Calculations on monoclinic CuS4O13 in P21/c with r²SCAN+U+rVV10 yield a density of 2.83 g/cm³ and an energy above competing phases of 8 meV/atom.

With r²SCAN+rVV10, we obtain for hexagonal Ca3Mg2As3 in P63/mcm a density of 3.52 g/cm³, an energy above competing phases of 205 meV/atom, a cohesive energy of 3.42 eV/atom and a states at Fermi level of 0.10 per eV per atom.

Calculations on tetragonal ZnGa2GeAs4 in I-42m with r²SCAN+rVV10 yield a density of 5.35 g/cm³, an energy above competing phases of 2 meV/atom and a cohesive energy of 3.33 eV/atom.

With r²SCAN+rVV10, we obtain for Ga2TeSe in P-6m2 a density of 5.23 g/cm³, an energy above competing phases of 32 meV/atom and a cohesive energy of 3.33 eV/atom.

With r2SCAN, we obtain for cubic Ba4Sr3LaIr4Ta4O24 in P-43m a density of 8.89 g/cm³, an energy above competing phases of 105 meV/atom, a cohesive energy of 6.30 eV/atom and a states at Fermi level of 0.26 per eV per atom.

With r2SCAN, we obtain for trigonal Zr20SnSb12N3 in P-31m a density of 7.68 g/cm³, an energy above competing phases of 56 meV/atom, a cohesive energy of 5.45 eV/atom and a states at Fermi level of 0.54 per eV per atom.

With r2SCAN, we obtain for tetragonal Fe4CoSb4 in I4/m a density of 7.53 g/cm³, an energy above competing phases of 141 meV/atom, a cohesive energy of 3.65 eV/atom and a states at Fermi level of 0.48 per eV per atom.

With r²SCAN+rVV10, we obtain for rhombohedral Fr3K2CuSb2 in R-3m a density of 5.40 g/cm³ and an energy above competing phases of 0 meV/atom.